self-adatom on the (331) surface of face-centered cubic iridium, bulk-truncated surface by r2SCAN meta-GGA (remark: not checked against measurements; may include the magnetism of the slab's underside; uses lower magnetic states in which it wasn't relaxed) -> Vineyard attempt frequency (along [-110]) 1.0 THz, magnitude of the saddle's imaginary frequency (along [-110]) 2.0 THz
the reaction Ru(dmpd)2* + O* → Ru(dmpd)* + CH3C(CH2)CHC(CH3)CH2O* on Ru(0001), dmpd: 2,4-dimethylpentadienyl by rev-vdW-DF2 (remark: this method missed its lab check; only an estimate, as no saddle converged) -> activation barrier from the separately adsorbed reactants 0.95 eV
HCl adsorbed on chlorinated monoclinic HfO2(-111), with 2.3 terminal Cl and 6.9 bridging Cl per nm², coverage 0.76 per nm², intact by rev-vdW-DF2//r2SCAN+rVV10 (remark: not checked against measurements) -> adsorption energy (negative if bound) -0.26 eV
Al(CH3)F2_ads on rhodium (111) by rev-vdW-DF2 (remark: some starts fell apart, so it may be short-lived) -> shortest bond from adsorbate Al to surface Rh 2.57 Å, shortest bond from adsorbate F to surface Rh 2.29 Å, Al-C bond length within the adsorbate 1.96 Å, C-H bond length within the adsorbate 1.10 Å, Al-F bond length within the adsorbate 1.74 Å
bare rutile TiO2(110) by HSE06+D3(BJ)//r2SCAN+rVV10 (remark: depends on the slab's thickness; a thin slab's edges, which may be those of its other face) -> valence band maximum relative to the vacuum level -8.27 eV, conduction band minimum relative to the vacuum level -4.88 eV
reaction Mo(C6H6)* + O* → Mo(cyclo[CCHCHCHCHCH])* + OH* on Mo(111) by RPBE//rev-vdW-DF2 -> activation barrier from the separately adsorbed reactants 1.60 eV
dissociation of adsorbed Al(CH2CHCH2)Cl into adsorbed Al(CH2CHCH2) and Cl on the Al/Ir-terminated IrAl(110) surface by rev-vdW-DF2 (remark: this method missed its lab check) -> activation barrier from the adsorbed reactant 0.90 eV
amorphous SiO2 with 4.1 Si-CH3 per nm², C atom (in C5H2F6O2; bonded to 2 C and O) of reacted hexafluoroacetylacetone (enol) (turned into C6H5F6O2 (with CH3 from the slab, on Si)), coverage 0.69 per nm² by r2SCAN on r2SCAN+rVV10 geometries (remark: one small patch, and a learned potential made the glass; other products may be lower) -> Bader charge of C (ground state) 0.53 e, Bader charge of C (with the core hole, counting its charge) -0.54 e, adsorbate's gain of Bader electrons with the core hole (which overstates the charge transfer) 0.19
hydroxylated monoclinic ZrO2(-111), with 4.5 bridging OH per nm², reaction [C5H13O2Si]* + HfCl4 → Cl* + [C5H13O2Si]HfCl3* at a full inhibitor layer of trimethoxy(propyl)silane (bound by Si(nPr)(OMe)3 + H* → SiC5H13O2* + CH4O; 2.3 per nm²), 1.33 nm² cell by rev-vdW-DF2//r2SCAN+rVV10 (remark: not checked against measurements; from a constrained structure, not a true saddle; the constraint may raise the top) -> transition-state energy (relative to the separated reactants) 0.97 eV, activation barrier (from the adsorbed state) 1.30 eV
cubic NiAl (Pm-3m), molybdenum replacing aluminum (MoAl) by PBEsol on r2SCAN geometries (remark: not checked against measurements) -> solution energy (against bulk Mo and bulk Al) 2.31 eV
gaseous PtO3, name: platinum trioxide by r2SCAN-D4//ωB97X-D3(BJ) (remark: the singlet is spin-contaminated, so the true gap is probably about twice this) -> electronic energy of the singlet relative to the triplet 0.33 eV
Σ3 (110)/(114) [1-10] asymmetric tilt grain boundary in copper, fcc phase by PBEsol + Landauer transport (remark: the same calculation in r2SCAN missed its lab check) -> specific resistance 0.0963 fΩ m², mean electron reflection probability (incident from the (110) grain) 11.5 %, mean electron reflection probability (incident from the (114) grain) 8.51 %, Landauer conductance per area 1.039 ×10¹⁵ S/m²